DFT results

Task: estimate the PBEsol result for TaNbBi2 [Pmm2, #25] (-2% isotropic strain within the (010) plane) (remark: doubtful: it relaxed to a cell whose proportions differ from the given one's by over 8%).
Answer: elastic strain energy 6.759 meV/atom and average in-plane stress (tensile positive) -2.258 GPa

Q: What does HSEsol give for LiYAuAl [F-43m, #216]?
A: The theoretical minimum direct band gap is 1.416 eV.

Task: estimate the PET-OMat-S (machine-learned potential) result for LaRu2P2 [I4/mmm].
Answer: formation energy from the elements -1.05 eV atom⁻¹

Q: What does r²SCAN+rVV10 give for ZrCo2In [Immm]?
A: The electronic DOS in a window of about ±0.4 eV centered on the Fermi energy is 0.719 states/eV per atom, the spin polarisation in the vicinity of the Fermi level is -8.69 % and the largest single-site spin moment (m_max) is 0.900 μB.

Task: estimate the r2SCAN result for SrSnN2 [I-42d, #122].
Answer: density 5.724 g/cm3, mean distance to the closest neighbouring atom 2.202 angstrom, a-axis lattice constant 5.927 angstrom, unit-cell parameter c 7.742 angstrom and Sr–neighbour distance averaged over the 4 closest atoms 2.580 angstrom

Q: What does HSE06 give for MgCdSSe [P3m1] (at 2 GPa)?
A: The atomic volume is 24.9 Å3/atom.

Task: estimate the mBEEF result for Rb2NaCaF6 [Fm-3m, #225].
Answer: atomic volume 18.0 Å3/atom

Q: What does PBEsol give for Cr4Ru [I4/m, #87] (-1% isotropic strain within the (001) plane)?
A: The atomic volume is 11.5 Å3/atom.